TM predicts that molybdenum at the niobium position in PdNb2S6 (space group C2/m) (1 in 6) has a density of states within about 0.4 eV of the Fermi energy of 0.196 states/eV per atom.
hybrid DFT (HSE06) predicts that a neutral Mo vacancy in ZrMoSeTe3 (space group P3m1) (24-atom cell) has a density of states within about 0.4 eV of the Fermi energy of 0.409 states/eV per atom.